Computed values

Compound; Symmetry; System; Functional; Remark; Result
BeHgS2; Pmn21; -; sX-LDA; -; cell volume per atom 18.7 Å3/atom
PtSi2Zr; Cmcm; substitutional As on the Si site (3-fold site), 1 in 36; r2SCAN+D3(BJ)-ATM+SOC; doubtful: it includes the strain energy of another functional's geometry; substitutional energy 0.83 eV
Al3Cu2NiY3; P-62m; -; DFT-LDA; doubtful: it includes the strain energy of another functional's geometry; E_f -0.51 eV/atom
WMo; Fd-3m; (111) surface, 7.3 Å film; r2SCAN+SOC; -; electronic density of states near the Fermi level (within about 0.2 eV) 0.815 states/eV per atom
Mg3RhSc4 (110); P4/mmm; 4.6 Å film; DFT (PBEsol); doubtful; net magnetization 0.00 μB/atom
ordered PbSnSe0.5Te1.5 (010); C2/m; 4.4 Å film; HISS; -; computed lowest direct band-gap energy E_dir 1.620 eV
CuRh2; P-3m1; -; HSE06 hybrid DFT; -; electronic density of states near the Fermi level (within about 0.4 eV) 0.816 states/eV per atom
Pb2Sn2S3Te; P-1; (100) surface, 20.7 Å film; HISS; doubtful: the cells may differ in a second way, such as a distortion that only some of them made, so their differences needn't come from the stated change; computed lowest direct band-gap energy E_dir 0.663 eV
Nb3WNi4Ge4; Pm; -; DFT (PBEsol); -; cell volume per atom 13.7 Å3/atom
Ca3Mg4 (0001); P6_3/m; 5.4 Å film; DFT (PBEsol); -; surface energy 0.59 J/m2
Br3Pu; Cmcm; 2D slab, 2 layers; rVV10+SOC; -; "largest single-site spin moment (m_max) 4.732 Bohr magnetons; magnitude of the largest atomic orbital magnetic moment 2.932 Bohr magnetons"
CaGe2O5; Pbam; substitutional Au on the Ge site (6-fold site), 1 in 8; SevenNet-l3i5 (machine-learned potential); doubtful; substitutional energy 5.70 eV